[ωB97X-D3(BJ)] the transition state of the gas-phase silylation TaH3Cp2 + Si2H6 → TaH2(SiH3)Cp2 + SiH4, singlet path: interatomic distance R(Si-H) of the incipient bond = 1.86 Å, MBO of the forming Si–H bond = 0.25
[B3LYP-D4/C-PCM] the transition state in the aqueous oxidation of the Si-H bond of Si(SiH3)(SnH3)(OH)-H (a cluster model of SiGeSn) by H2O2, 3 further explicit waters, etchant at 1 mol/L, one-step oxidation; at this point: Si-O forms, H-O forms, Si-H breaks and O-O breaks: interatomic distance r(Si-H) for the bond to the departing group = 1.535 Å, absolute value of the imaginary frequency = 472 cm-1, silicon–oxygen separation along the forming bond = 1.884 Å, angle of the bond being formed to the leaving-group bond = 65 deg
[ωB97X-D3(BJ)] pre-reactive complex of the abstraction SiH3N(CH3)2 + Br → SiH2N(CH3)2 + HBr in the gas phase, doublet state: r_Si–H (bond cleaved in the reaction) = 1.48 Å, Mayer bond index of the Si-H bond that the reaction cleaves = 0.96, Br–H distance (bond formed in the reaction) = 3.27 Å, MBO of the Br–H bond that forms in the reaction = 0.00
[ωB97X-D3(BJ)] reactant complex of the gas-phase oxidative addition Rh(EtCp)(CO) + SiH2Cl2 → RhH(SiHCl2)(EtCp)(CO), calculated as a singlet: r_Si–H (bond cleaved in the reaction) = 1.47 Å, Mayer bond index of the Si-H bond that the reaction cleaves = 0.92, Rh–Si distance (bond formed in the reaction) = 2.63 Å, MBO of the Rh–Si bond that forms in the reaction = 0.42, Rh–H distance (bond formed in the reaction) = 2.97 Å, MBO of the Rh–H bond that forms in the reaction = 0.03
[B3LYP-D4/C-PCM] third transition state in the aqueous cleavage of the Si-H bond of Si(SiH3)(OH)2-H (a cluster model of silicon) by NH2O⁻, 3 further explicit waters, etchant at 1 mol/L, associative path; at this point: H transfer: interatomic distance r(Si-H) for the bond to the departing group = 3.486 Å, absolute value of the imaginary frequency = 948 cm-1